First-principles data

We ran an optimally tuned hybrid (PBE-based, with a spin-orbit correction) on Sr3Ta4O12F2 (R-3m) and found that its calculated optimally tuned hybrid-functional separation between the lowest direct gap and the fundamental gap is 0.22 eV.

We ran r2SCAN+rVV10 on L21 ScPt2In and found that its shear modulus of elasticity is 30 GPa and its E-modulus is 85 GPa.

We ran r2SCAN meta-GGA on a (10-11) slab of La3AgSiS7 (P6_3) and found that its surface energy γ is 0.72 J m⁻².

We ran r2SCAN meta-GGA on a (0001) slab of InGeTe (R-3m) and found that its IP is 5.32 eV.